Simulation summary

At the DFT (r2SCAN) level, Al₅GaN₂P₃As (Cm) shows a volume of 16.9 Å³ per atom.